Calculated properties

We ran r²SCAN on monoclinic Nb3LiO8 (Cm, monoclinic) (8 GPa) and found that its distance from lithium to the furthest atom in its first coordination sphere is 2.064 Å and its volume strain εV is -5.777 %.